First-principles data

Formula & Case & Theory & Remark & Lowest segregation energy relative to the same kind of site in bulk NiSi (negative if bound) [eV] \\
\hline
(110)-twinned MnP-type NiSi with Ni replaced by Mn at the twin boundary & 1.47 solute atoms per nm² & RPBE & not checked against measurements & -0.07 \\